Computed values

At the r2SCAN+rVV10 level, Mn3Te2Se4 [P3m1] shows a sizes of spin moments (with spin-orbit coupling, Mn) of 3.46 μB, a sizes of spin moments (with spin-orbit coupling, Te) of 0.21 μB, a sizes of spin moments (with spin-orbit coupling, Se) of 0.16 μB and a net spin moment (with spin-orbit coupling) of 9.40 μB per formula unit. According to r²SCAN, Zn2PtCo [Fm-3m] has a sizes of spin moments (with spin-orbit coupling, Co) of 1.62 μB. At the r²SCAN level, NpAl2Sr3O9 [P-3m1] shows a sizes of spin moments (with spin-orbit coupling, Np) of 0.92 μB. At the r²SCAN level, K2ReF6 [P42/mnm] shows a sizes of spin moments (with spin-orbit coupling, Re) of 1.46 μB and a net spin moment (with spin-orbit coupling) of 2.94 μB per formula unit. According to r²SCAN, PdCoHf4 [P4/mcc] has a sizes of spin moments (with spin-orbit coupling, Co) of 0.26 μB. According to r²SCAN, Co3NiSb12 [R-3] has a sizes of spin moments (with spin-orbit coupling, Co) of 0.23 μB and a net spin moment (with spin-orbit coupling) of 0.73 μB per formula unit. According to r2SCAN+U, Bi6NpO12 [R-3] has a sizes of spin moments (with spin-orbit coupling, Np) of 0.99 μB and a net spin moment (with spin-orbit coupling) of 0.95 μB per formula unit. According to r²SCAN, Pu3Na5O12 [P-62m] has a sizes of spin moments (with spin-orbit coupling, Pu) of 1.49 μB and a net spin moment (with spin-orbit coupling) of 4.62 μB per formula unit. At the r²SCAN level, CuAm2S2O14Te2 [P-1] shows a sizes of spin moments (with spin-orbit coupling, Cu) of 0.68 μB, a sizes of spin moments (with spin-orbit coupling, Am) of 5.30 μB and a net spin moment (with spin-orbit coupling) of 10.69 μB per formula unit. At the r²SCAN level, SnAuU [P63/mmc] shows a sizes of spin moments (with spin-orbit coupling, U) of 2.67 μB. At the r²SCAN level, CuSbO3F [P-1] shows a sizes of spin moments (with spin-orbit coupling, Cu) of 0.66 μB. At the r2SCAN+rVV10 level, SnMnAg2Se4 [Pmn21] shows a sizes of spin moments (with spin-orbit coupling, Mn) of 4.24 μB. At the r²SCAN level, PuFe2Si2 [C2/m] shows a sizes of spin moments (with spin-orbit coupling, Pu) of 4.53 μB and a sizes of spin moments (with spin-orbit coupling, Fe) of 2.38 μB. According to r²SCAN, PuNa2S3 [C2/m] has a sizes of spin moments (with spin-orbit coupling, Pu) of 3.83 μB and a net spin moment (with spin-orbit coupling) of 3.86 μB per formula unit. According to r2SCAN+U+rVV10, Tl3MoCl7 [Cm] has a sizes of spin moments (with spin-orbit coupling, Mo) of 1.47 μB. At the r²SCAN level, Mn2PdAu [Pmmm] shows a sizes of spin moments (with spin-orbit coupling, Mn) of 4.14 μB. At the r2SCAN+U level, CrMnTl2F6 [I4/mmm] shows a sizes of spin moments (with spin-orbit coupling, Mn) of 4.21 μB and a sizes of spin moments (with spin-orbit coupling, Cr) of 3.12 μB. According to r2SCAN+U, HfCrBiO6 [P42nm] has a sizes of spin moments (with spin-orbit coupling, Cr) of 2.41 μB. At the r2SCAN+rVV10 level, OsBrCl4 [P-1] shows a sizes of spin moments (with spin-orbit coupling, Os) of 1.34 μB. According to r²SCAN, CuPtNi14 [Amm2] has a sizes of spin moments (with spin-orbit coupling, Pt) of 0.28 μB and a net spin moment (with spin-orbit coupling) of 10.60 μB per formula unit. At the r²SCAN level, FeTa4Ge3 [I4/mcm] shows a sizes of spin moments (with spin-orbit coupling, Fe) of 2.84 μB and a net spin moment (with spin-orbit coupling) of 2.83 μB per formula unit. At the r2SCAN+rVV10 level, NpBr3 [Cmcm] shows a sizes of spin moments (with spin-orbit coupling, Np) of 3.64 μB. At the r2SCAN+rVV10 level, NpAc2Tl3Se6 [C2/m] shows a sizes of spin moments (with spin-orbit coupling, Np) of 3.58 μB. At the r2SCAN+U level, Tl3UBr6 [P21/c] shows a sizes of spin moments (with spin-orbit coupling, U) of 2.67 μB and a net spin moment (with spin-orbit coupling) of 2.90 μB per formula unit. According to r²SCAN, MnNbSb [F-43m] has a sizes of spin moments (with spin-orbit coupling, Nb) of 0.84 μB, a sizes of spin moments (with spin-orbit coupling, Mn) of 2.16 μB and a net spin moment (with spin-orbit coupling) of 1.00 μB per formula unit. At the r²SCAN level, Pu3PdRb2O12 [C2/m] shows a sizes of spin moments (with spin-orbit coupling, Pd) of 0.33 μB and a net spin moment (with spin-orbit coupling) of 3.78 μB per formula unit. At the r²SCAN level, PtCo [P4/nmm] shows a sizes of spin moments (with spin-orbit coupling, Co) of 2.12 μB, a sizes of spin moments (with spin-orbit coupling, Pt) of 0.28 μB and a net spin moment (with spin-orbit coupling) of 2.28 μB per formula unit. At the r2SCAN+rVV10 level, Cr2AuTe4 [Fd-3m] shows a sizes of spin moments (with spin-orbit coupling, Cr) of 3.10 μB, a sizes of spin moments (with spin-orbit coupling, Te) of 0.15 μB and a net spin moment (with spin-orbit coupling) of 5.70 μB per formula unit. At the r2SCAN+rVV10 level, NpRb3Sb3Se8 [R-3m] shows a sizes of spin moments (with spin-orbit coupling, Np) of 2.91 μB. At the r2SCAN+rVV10 level, RuHgRbBr6 [P312] shows a sizes of spin moments (with spin-orbit coupling, Ru) of 0.73 μB. According to r2SCAN+U+rVV10, VTl6Br8 [Fm-3m] has a sizes of spin moments (with spin-orbit coupling, V) of 2.62 μB. According to r²SCAN, Pb2CuNpO6 [C2/m] has a sizes of spin moments (with spin-orbit coupling, Cu) of 0.63 μB and a sizes of spin moments (with spin-orbit coupling, Np) of 0.94 μB.